DFT results

Formula; Case; Functional; Remark; Outward kinetic energy left to the S2MoF3 once it has escaped (estimated after a recoil of 4.113 eV) [eV]
monolayer of MoS2, then modified (added F: 2.9 per nm²); recoil ejection of S2MoF3 from the surface, kick along the outward normal to the group S2MoF3 as a whole, which has 2 S-Mo bonds to the surface and whose S lies 3.93 Å below the highest atom, 1.40 nm² cell at 0 K; r2SCAN molecular dynamics; not checked against measurements; 0.25